First-principles data

[AM05] scandium (Im-3m, no. 229): elastic stiffness c44 = 36.73 GPa, Poisson's ratio (Voigt–Reuss–Hill average) = 0.394 [experimental value: Sc (P63/mmc): Poisson's ratio 0.27 (polycrystal, 298 K)]
[MACE-MPA-0 (machine-learned potential)] Cu3Ru (P-6m2, no. 187): elastic stiffness c44 = 52.55 GPa, Poisson's ratio (Voigt–Reuss–Hill average) = 0.337, isotropic aggregate VP = 4.959 km s⁻¹, vt (polycrystal) = 2.460 km s⁻¹, Debye temperature (elastic) = 353.1 K
[MACE-MPA-0 (machine-learned potential)] Co3Pt2Fe2 (I4/mmm, no. 139): elastic stiffness c44 = 114.5 GPa, Poisson's ratio (Voigt–Reuss–Hill average) = 0.308, isotropic aggregate VP = 4.971 km s⁻¹, vt (polycrystal) = 2.619 km s⁻¹, Debye temperature (elastic) = 372.4 K
[DFT (PBEsol)] Hg2AgN (P4/mmm, no. 123): elastic stiffness c44 = -6.76 GPa